SnZrBr6 (R-3, #148), selenium substituting for bromine, 1 in 24 by r2SCAN (remark: doubtful) -> c-axis lattice parameter 19.01 angstrom